| Compound | Symmetry | System | Functional | Remark | Result |
|---|---|---|---|---|---|
| Ni3Bi2Te2 | - | (001) film, about 12 Å thick (on the ordered crystal's own axes) | v2-sregTM | - | density of electronic states g(E) within roughly 0.2 eV on either side of the Fermi level 0.604 states/eV per atom |
| Pd2Ni6N | Fm-3m | (111) surface, 12.7 Å film | DFT (r2SCAN) | - | work function 5.18 eV |
| Sr2ZrSnO6 | C2/m | - | HSE12s | - | calculated widest gap in the density of states around E_F 6.120 eV; calculated gap between the highest occupied and lowest unoccupied levels 6.120 eV |
| Ca2Pd9Sb4 | P-3m1, No. 164 | - | MS-B86bl | - | density of electronic states g(E) within roughly 0.4 eV on either side of the Fermi level 0.477 states/eV per atom |
| Ga4BNP4 | Cm | (010) surface, 7.2 Å film | hybrid DFT (HSE06) | - | conduction band minimum below the vacuum level 3.84 eV |
| TaW3SSe7 | Pm, No. 6 | neutral interstitial Se, supercell of 24 atoms | vdW-DF2 | doubtful: the cells may differ in a second way, such as a distortion that only some of them made, so their differences needn't come from the stated change | density of electronic states g(E) within roughly 0.4 eV on either side of the Fermi level 0.261 states/eV per atom |
| AuGeTe4 | - | slab model of the (100) surface, around 10 Å in thickness, indices relative to the ordered structure's axes, outermost Te exchanged for S | DFT (PBEsol) | doubtful | density of electronic states g(E) within roughly 0.2 eV on either side of the Fermi level 0.434 states/eV per atom |
| CoPtCu | P4mm, No. 99 | - | PBEsol+DMFT | - | calculated energy band gap 0.00 eV |